Calculated properties

| Compound | Symmetry | Method | Density of states within about 0.2 eV of the Fermi level [states/eV per atom] |
|---|---|---|---|
| ScHfSb | P4/nmm | DFT-LDA | 0.856 |
| LaFe2Ge2 | I4/mmm | DFT-LDA | 0.804 |